## wurtzite gallium nitride, vacancy–manganese complex (V_N–Mn_Ga), charge +1, spin 2, about Cs symmetry, nucleus: Ga with 4 N at 1.94 to 1.98 Å, 3.19 Å from the atom with the most spin, mean of 2 alike
PBEsol on HSE06 geometries results
quadrupole coupling eQVzz/h of ⁶⁹Ga: 9.28 MHz
net spin on the atom (in its Voronoi cell): 0.012 electrons

## monoclinic gallium oxide, hydrogen–calcium complex (H_i–Ca_Ga), charge +1, spin 1/2, on the Ga site with 6 O at a mean 2.00 Å, about C1 symmetry, nucleus: Ga with 6 O at 1.94 to 2.07 Å, 2.07 Å from the atom with the most spin
PBEsol on HSE06 geometries results
quadrupole coupling eQVzz/h of ⁶⁹Ga: 11.1 MHz
net spin on the atom (in its Voronoi cell): -0.004 electrons

## HZO in Pc, hydrogen–gallium complex (H_i–Ga_Hf), polar orthorhombic phase, Hf and Zr in alternate (001) planes, charge -1, spin 1/2, about C1 symmetry, nucleus: Ga with 3 O at 1.87 to 1.99 Å and 1 H at 1.90 Å, part of the defect and with the most spin
HSE06 hybrid DFT results
remark: this charge is never the stable one
quadrupole coupling eQVzz/h of ⁶⁹Ga: 31.9 MHz
field-gradient asymmetry η: 0.17
net spin on the atom (in its Voronoi cell): 0.315 electrons
net s spin on the atom (in its PAW sphere): 0.235 electrons
net p spin on the atom (in its PAW sphere): 0.125 electrons
net d spin on the atom (in its PAW sphere): 0.011 electrons

## IGZO in P2/m, lithium–lithium complex (Li_Zn–Li_Zn), Ga and Zn ordered in rows, charge -1, spin 1/2, about Cs symmetry, nucleus: Ga with 5 O at 1.88 to 2.12 Å, 1.89 Å from the atom with the most spin
DD-PBE0 on HSE06 geometries results
quadrupole coupling eQVzz/h of ⁶⁹Ga: -6.61 MHz
net spin on the atom (in its Voronoi cell): -0.011 electrons